First-principles data

At the r²SCAN+U level, Cs2V4O9 [P42/m, no. 84] shows a shortest V–O bond length of 1.63 Å and a shortest Cs–O bond length of 3.18 Å.